At the PBEsol on HSE06 geometries level, Mg on In's site next to Ti on In's site in bixbyite In2O3 (Ia-3) (charge +1, spin 1/2, on the In site with 6 O at a mean 2.18 Å and the In site with 6 O at a mean 2.19 Å, about C1 symmetry, nucleus: In with 6 O at 2.10 to 2.48 Å, 4.6 Å from the atom with the most spin) (remark: a lower, rearranged state exists) shows a CQ(¹¹⁵In) of -128 MHz and a Voronoi atomic spin population ρ of 0.004 electrons.